Simulation summary

OH-terminated amorphous SiO₂ (4.1 OH nm⁻²), reaction [C2H3O2]* + Mo(CO)6 → [C2H3O2]Mo(CO)5* + CO at a full inhibitor layer of acetic acid (bound by AcOH + OH* → C2H3O2* + H2O; 3.4 per nm²), supercell area 1.45 nm², p_gas = 10 Pa by transition-state theory on HSE06-D3(BJ)//r²SCAN+rVV10 (remark: not checked against measurements; from a constrained structure, not a true saddle; one patch of a glass that a learned potential made; the slab has a lower form; with estimated vibrations) → Arrhenius Ea of the reaction from the adsorbed state at 250 °C 1.48 eV, log10 of the surface reaction rate constant relative to the adsorbed state, k in s⁻¹, T = 250 °C -1.8, common logarithm of the rate coefficient for the reverse process (per second) at 250 °C 6.0, log10 of the reactive sticking probability at 250 °C -12.3